DFT (PBEsol) gives the O vacancy in monoclinic hafnium dioxide (P2₁/c) (fourfold-coordinated O site, +2 charge state) (remark: a lower structure may have been missed; this charge state may not be the stable one) a distance of the nearest oxygen neighbor from the vacancy center of 2.22 angstrom, a vacancy–O distance (2nd nearest O atom) of 2.30 angstrom, a distance of the nearest hafnium neighbor from the vacancy center of 2.33 angstrom, a vacancy–Hf distance (2nd nearest Hf atom) of 2.34 angstrom, a 3rd shortest vacancy–Hf distance of 2.37 angstrom and a vacancy–Hf distance (4th nearest Hf atom) of 2.40 angstrom.